First-principles data

[rev-vdW-DF2] Ga2SeS [Cm]: calculated lowest direct bandgap = 1.503 eV